Simulation summary

formula & space group & method & energy relative to the I4/mcm structure [meV/atom] \\
\hline
cubic LaAlO3 & Pm-3m & AM05 & 3.44 \\